Task: estimate the HSE result for ZrMnZn3Cu in R3m (remark: doubtful: it includes the strain energy of another functional's geometry).
Answer: ΔH_mix relative to ZrMnZn4 (F-43m) and ZrMnCu4 (F-43m) -29.68 meV per atom

Task: estimate the LDA result for ZrMnZnCu3 in R3m.
Answer: ΔH_mix relative to ZrMnZn4 (F-43m) and ZrMnCu4 (F-43m) -14.33 meV per atom

Q: What does HSEsol give for ZrMnZn2Cu2 in Imm2 (remark: doubtful: it includes the strain energy of another functional's geometry)?
A: The ΔH_mix relative to ZrMnZn4 (F-43m) and ZrMnCu4 (F-43m) is -59.73 meV per atom.